When HgZn3SSe3 in Cm, No. 8 is calculated with Stillinger-Weber (force field), the lowest zone-centre optic mode frequency (negative when imaginary) is 61.43 cm⁻¹.

When InGe3O6H3 in R3m is calculated with MACE-MPA-0 (machine-learned potential) (remark: doubtful: it relaxed to a cell whose proportions differ from the given one's by over 8%), the lowest zone-centre optic mode frequency (negative when imaginary) is -197.3 cm⁻¹.

When La3RuSn in Pm-3m, No. 221 is calculated with PBEsol, the lowest zone-centre optic mode frequency (negative when imaginary) is 31.68 cm⁻¹.

We ran MACE-MPA-0 (machine-learned potential) on C6H28N6S6Ge2 in P-1, No. 2 and found that its lowest zone-centre optic mode frequency (negative when imaginary) is 31.59 cm⁻¹.

We ran MACE-MPA-0 (machine-learned potential) on FePd3B4 in Pmm2, No. 25 and found that its lowest zone-centre optic mode frequency (negative when imaginary) is 67.59 cm⁻¹.

When Ge3SiC2 in Cm is calculated with GFN1-xTB (tight binding), the lowest zone-centre optic mode frequency (negative when imaginary) is 77.56 cm⁻¹.

When Co2Rh3Al3 in P4/mmm, No. 123 is calculated with PET-OMat-S (machine-learned potential), the lowest zone-centre optic mode frequency (negative when imaginary) is 97.95 cm⁻¹.

When ZrPt5Cu2 in I4/mmm, No. 139 is calculated with EAM (force field), the lowest zone-centre optic mode frequency (negative when imaginary) is 69.58 cm⁻¹.

When GaN4 in C2/m, No. 12 is calculated with PET-OMat-S (machine-learned potential), the lowest zone-centre optic mode frequency (negative when imaginary) is 174.6 cm⁻¹.

When Ba2AlPbS6 in P4/mmm, No. 123 is calculated with MACE-MPA-0 (machine-learned potential), the lowest zone-centre optic mode frequency (negative when imaginary) is -84.13 cm⁻¹.

We ran SevenNet-0 (machine-learned potential) on MgZnSi2P4O16 in C2/m, No. 12 and found that its lowest zone-centre optic mode frequency (negative when imaginary) is 25.31 cm⁻¹.

When V6NiGe in Pm-3 is calculated with SevenNet-l3i5 (machine-learned potential), the lowest zone-centre optic mode frequency (negative when imaginary) is 134.4 cm⁻¹.

We ran SevenNet-0 (machine-learned potential) on Mo3CrAl2C2 in P3m1, No. 156 and found that its lowest zone-centre optic mode frequency (negative when imaginary) is 41.97 cm⁻¹.

When TiRh3B in Pm-3m, No. 221 is calculated with PBEsol, the lowest zone-centre optic mode frequency (negative when imaginary) is 79.71 cm⁻¹.

We ran HSE06+D3 on CO2 in P42/mnm (at 2 GPa) and found that its lowest zone-centre optic mode frequency (negative when imaginary) is 114.8 cm⁻¹.

We ran vdW-DF2 on CdGaBiSe in R3m, No. 160 and found that its lowest zone-centre optic mode frequency (negative when imaginary) is 29.72 cm⁻¹.